{"compound": "Rh3CaGe2", "space_group": "P6/mmm", "method": "DFT-HSE06", "elastic stiffness constant C44 [GPa]": 87.10, "ν_VRH": 0.269, "aggregate compressional wave velocity VP [km s⁻¹]": 5.717, "aggregate shear-wave velocity VS [km s⁻¹]": 3.212, "θD^el [K]": 414.0}
{"compound": "SrGeF6", "space_group": "R-3m", "method": "DFT-PBEsol", "formation energy [eV atom⁻¹]": -3.07}
{"compound": "AmSb", "space_group": "R-3m", "method": "DFT-HSE06", "density of states within about 0.4 eV of the Fermi energy [states/eV per atom]": 0.783, "maximum local spin moment [μ_B]": 6.425}
{"compound": "AlRuCa2O6", "space_group": "Fm-3m", "method": "MACE-MPA-0 (machine-learned potential)", "remark": "not the ground state", "compression modulus [GPa]": 166}